Calculated properties

Within PBEsol, Cs2CuRhF6 in Fm-3m (remark: doubtful: two programs disagree under PBEsol) is found to have a k (589 nm) of 1.101, a real part of the complex refractive index at 193 nm of 1.720 and a k (193 nm) of 0.819.